Calculated properties

## Ba$_2$CoIn [R3m]
r²SCAN results
density of states within about 0.2 eV of the Fermi energy: 1.222 states/eV per atom
average v$_F$: 2.078 10⁵ m/s

## A15 Ta
GGA-PBEsol results
density of states within about 0.2 eV of the Fermi energy: 1.039 states/eV per atom
Hill shear modulus: 58.97 GPa
aggregate Young's modulus Y (VRH): 161.5 GPa
elastic stiffness coefficient c$_{11}$: 297.9 GPa
elastic stiffness coefficient c$_{12}$: 160.8 GPa
elastic stiffness coefficient c$_{44}$: 53.33 GPa
experimental value: Ta (Im-3m): Young's modulus 185.7 GPa (isotropic); Ta (bcc, Im-3m): shear modulus 69.2 GPa (polycrystal, 298 K)

## ZrIr2Ga [I4/mmm]
GGA-PBEsol results
density of states within about 0.2 eV of the Fermi energy: 0.258 states/eV per atom
average v$_F$: 8.068 10⁵ m/s
Hill shear modulus: 80.68 GPa
aggregate Young's modulus Y (VRH): 216.8 GPa
elastic stiffness coefficient c$_{11}$: 285.1 GPa
elastic stiffness coefficient c$_{12}$: 207.1 GPa

## La2AgAu [R-3m]
HSE06 results
density of states within about 0.2 eV of the Fermi energy: 1.014 states/eV per atom
average v$_F$: 2.981 10⁵ m/s
elastic stiffness coefficient c$_{11}$: 48.12 GPa
elastic stiffness coefficient c$_{12}$: 37.24 GPa
elastic stiffness coefficient c$_{13}$: 43.44 GPa
elastic stiffness coefficient c$_{33}$: 67.89 GPa

## TiHfSi$_2$ [Pmc2$_1$]
GGA-PBEsol results
density of states within about 0.2 eV of the Fermi energy: 0.273 states/eV per atom

## ReFeB$_2$ [Amm2]
BLYP results
density of states within about 0.2 eV of the Fermi energy: 0.611 states/eV per atom
average v$_F$: 3.304 10⁵ m/s
near-E$_F$ spin polarization: -40.01 %
largest local spin magnetic moment μ$_{spin}$: 1.554 μ_B

## Er$_2$Ni$_2$Al [Immm]
GGA-PBEsol results
density of states within about 0.2 eV of the Fermi energy: 2.899 states/eV per atom
near-E$_F$ spin polarization: -75.52 %
largest local spin magnetic moment μ$_{spin}$: 2.545 μ_B

## W$_4$MoN$_5$ [P-6m2]
HSE06 results
density of states within about 0.2 eV of the Fermi energy: 0.431 states/eV per atom

## B2 CoGa, +1% strain applied along the [001] axis
HSE06 results
density of states within about 0.2 eV of the Fermi energy: 0.287 states/eV per atom
average v$_F$: 4.057 10⁵ m/s
strain energy E$_s$: 0.871 meV/atom
uniaxial tensile stress (negative in compression): 2.089 GPa

## CsCl-type IrAl
GGA-PBEsol results
density of states within about 0.2 eV of the Fermi energy: 0.263 states/eV per atom
average v$_F$: 3.669 10⁵ m/s

## CaScNi$_2$As$_2$ [P-3m1]
HSE06 results
density of states within about 0.2 eV of the Fermi energy: 0.251 states/eV per atom

## Mo$_2$TiSi$_3$ [Amm2], -1.5% strain applied along the [010] axis
HSE06 results
density of states within about 0.2 eV of the Fermi energy: 0.085 states/eV per atom
strain energy E$_s$: 3.414 meV/atom
uniaxial tensile stress (negative in compression): -5.238 GPa

## Heusler ScPt$_2$In
mBEEF results
density of states within about 0.2 eV of the Fermi energy: 0.420 states/eV per atom
average v$_F$: 7.958 10⁵ m/s

## Mg$_3$Hf$_4$Zr$_2$ [P-1], at p = 4 GPa
HISS results
density of states within about 0.2 eV of the Fermi energy: 0.366 states/eV per atom

## TiMoPtCu [Pmmm]
HSE06 results
density of states within about 0.2 eV of the Fermi energy: 0.505 states/eV per atom
average v$_F$: 5.082 10⁵ m/s

## Fe$_5$Ni [P4/mmm]
rev-vdW-DF2 results
remark: not the ground state
density of states within about 0.2 eV of the Fermi energy: 0.902 states/eV per atom
near-E$_F$ spin polarization: -23.24 %
largest local spin magnetic moment μ$_{spin}$: 2.437 μ_B

## Ni$_3$InSi$_2$ [P6/mmm]
HSE06 results
density of states within about 0.2 eV of the Fermi energy: 0.202 states/eV per atom

## MgMnCo$_2$ [P4/mmm], (001) biaxial strain, ε = -1.5%
HSE06 results
remark: doubtful: it relaxed to a cell whose proportions differ from the given one's by over 8%
density of states within about 0.2 eV of the Fermi energy: 0.406 states/eV per atom
near-E$_F$ spin polarization: -29.33 %
largest local spin magnetic moment μ$_{spin}$: 4.093 μ_B
strain energy E$_s$: 2.332 meV/atom
average in-plane normal stress (+ tensile, − compressive): -1.781 GPa

## BaZnCuSi [R3m]
r²SCAN results
density of states within about 0.2 eV of the Fermi energy: 0.580 states/eV per atom
average v$_F$: 4.301 10⁵ m/s
ħω_p (directional average): 4.248 eV
ω$_p$ (basal plane): 4.857 eV
c-axis Drude plasma frequency: 2.637 eV
direction-averaged ρλ: 15.55 10⁻¹⁶ Ω m²

## CaRh$_2$GaSi [I4mm], at p = 5 GPa
r2SCAN+SOC results
density of states within about 0.2 eV of the Fermi energy: 0.389 states/eV per atom

## Sr2Ga3Al4Si [P-4m2]
mBEEF results
density of states within about 0.2 eV of the Fermi energy: 0.206 states/eV per atom

## AlB2-type VB2 [P6/mmm], +3% uniaxial strain along [0001], other dimensions held
HSE06 results
density of states within about 0.2 eV of the Fermi energy: 0.315 states/eV per atom
average v$_F$: 5.968 10⁵ m/s
strain energy E$_s$: 11.77 meV/atom
uniaxial tensile stress (negative in compression): 15.88 GPa

## PtAuZn [I4mm]
HISS results
density of states within about 0.2 eV of the Fermi energy: 0.207 states/eV per atom
average v$_F$: 12.82 10⁵ m/s

## ScZrPd$_6$ [P4/mmm]
vdW-DF3-opt1 results
density of states within about 0.2 eV of the Fermi energy: 0.326 states/eV per atom